Computed values

With DFT (r2SCAN), we obtain for Au (fcc) sigma-7 (321)[-111] symmetric tilt grain boundary with Bi solute (solute at its minimum-energy site, area per solute 0.95 nm²) a nearest Au neighbour distance from the Bi solute of 2.89 Å, a Bader charge of solute Bi of 0.82 e and a Voronoi volume of the Bi solute of 21.1 Å3.